First-principles data

reaction AlH2(N(CH3)2)* → AlH2* + N(CH3)2* on Al/Cu-terminated θ-CuAl2(101) by optB88-vdW//rev-vdW-DF2 (remark: this method puts whole depositions too far uphill) → Δ_rE for separately adsorbed species 0.41 eV
hydroxylated β-Ga2O3(010) with 5.8 terminal and 5.8 bridging OH/nm², reaction O-H* + In(NMe2)3 → O-In(NMe2)2* + HNMe2 (first ligand exchange), surface supercell of 1.37 nm² by RPBE//r²SCAN+rVV10 (remark: r2SCAN+rVV10 missed its lab check on barriers; a barrierless path may exist; a more strongly bound state lies off this path; the path ends above the lowest product, and the step's own rise may be far lower) → maximum uphill energy along the full pathway through desorption, from any state to any later one 0.07 eV
amorphous InGaZnO_x (In/Ga/Zn molar ratio 5/1/3), Ga atom (bonded to 5 O; 2.32 Å from the defect) at interstitial H (charge -1; as a hydroxyl; nearest metals Ga at 2.3 Å, Zn at 2.4 Å, In at 2.7 Å, Zn at 2.8 Å and In at 2.9 Å) by r2SCAN (remark: not checked against measurements; a learned potential made the glass; it may ionize in a larger cell; metals trap two of the electrons, and in HSE06 such forms are almost never as stable as charge +1; includes a lasting rearrangement of the glass; without the cell's charged background, about 0.2 eV higher per unit of positive charge; with the core hole its sign may differ) → initial-state Ga 1s core-level binding energy shift relative to the Ga average in the defect-free film -0.35 eV, initial-state Ga 1s core-level binding energy shift relative to the same atom in the defect-free structure 0.06 eV
reaction AlCpI* → AlI* + (Cp)* on Al-terminated D023-ZrAl3(110) by harmonic transition-state theory on rev-vdW-DF2 (remark: this method missed its lab check on barriers) → log10 of the forward rate constant in s⁻¹ at 200 °C 9.0, log10 of the forward rate constant in s⁻¹ at 300 °C 9.6, log10 of the forward rate constant in s⁻¹ at 400 °C 10.0, log10 of the site-normalized backward rate constant in s⁻¹ at unit coverages, 300 °C 11.7
pristine Rh(111), surface Rh atom (bonded to 9 Rh, and to Cl of the adsorbate; level with the adsorbate-free surface's top heavy atom; one of 4 alike) beside the adsorbed product of the step SiCl4 → SiCl3* + Cl*, at a coverage of 1.01/nm² by r²SCAN+rVV10 (remark: the product may have lower forms) → minimum Rh–Rh bond length 2.63 angstrom, max. Rh-Rh bond distance 2.74 angstrom, bond length between surface Rh and adsorbate Cl 2.44 angstrom
substitutional Pd on the Ti site in amorphous Ti42Si8N50, averaged over the different sites by r2SCAN (remark: not checked against measurements; a learned potential made the glass; some hops differ from the host atom's; only 2 sites gave a value; sites were chosen for an easy hop of the host's atom) → energy gained on bringing a Ti vacancy from far away to a neighbouring site -0.29 eV
interstitial H near the interface of amorphous Al2O3 on amorphous SiO2, 3.6 Å into the amorphous SiO2 from interface 1, bonded to 1 O at charge +1, bonded to 1 Si at charge -1 by r2SCAN (remark: one site in one model; its depth differs with its charge; the same calculation in HSE06 missed its lab check) → E(+1/-1) − E_V, with E_V of amorphous Al2O3 2.97 eV
Pca2₁ HfO2 with 6.25% Ca on cation sites, compensated by vacancies on 3.12% of O sites, (111) film, biaxial strain ε = +2%, one Hf30Ca2O62 quasirandom cell, lowest-lying unconstrained +P to −P path found, 32 f.u. by r2SCAN (remark: not checked against measurements; the path passes a structure below both polar states) → ferroelectric switching barrier 24.3 meV per formula unit
4H-SiC, beryllium on the carbon site, 4H polytype, charge +1, spin 3/2, on the quasi-cubic site of C, about C3v symmetry, nucleus: C with 4 Si at 1.85 to 1.90 Å, 3.09 Å from the atom with the most spin, mean of 3 alike by r²SCAN on HSE06 geometries (remark: this charge is never the stable one) → integrated spin magnetization in the atom's Voronoi volume 0.066 electrons
(10-14) surface of NiCl2 with one extra NiCl2 unit, added Ni atom (originally bonded to 4 Cl) carrying 1 Me2amd (the surface has 1 Cl fewer; Me2amd = N,N'-dimethylacetamidinate), cell area 1.44 nm² by r²SCAN+rVV10 → Bader partial charge on the nickel atom 1.07 e, total ligand charge by Bader partitioning -0.34 e, outward atomic displacement of Ni 0.64 angstrom, shortest bond length between the Ni atom and the surface 2.19 angstrom, CN of Ni to the surface (remaining bonds, excluding ligands) 2
α-Al2O3 with a hydroxylated (1-102) facet carrying terminal OH at 4.1 nm⁻² and bridged OH at 4.1 nm⁻², surface Al atom (bonded to 5 O, and to O of the adsorbate; 1.7 Å below the adsorbate-free surface's top heavy atom) beside intact adsorbed acetic acid, at a coverage of 0.82/nm² by r²SCAN+rVV10 (remark: a bond of the surface opens) → length of the shortest aluminum–oxygen bond 1.78 angstrom, distance from Al to its farthest bonded O neighbor 2.03 angstrom, bond length between surface Al and adsorbate O 1.96 angstrom
clean Si(001)-2×1 covered by a two-atomic-layer Ge overlayer, neutral S atom on Si's site, surface supercell of 2.36 nm² by r²SCAN+rVV10 (remark: includes a rearrangement of the surface; the dopant has lost some of that site's bonds) → d_avg of the S–host bonds with S in atomic layer 6 2.33 angstrom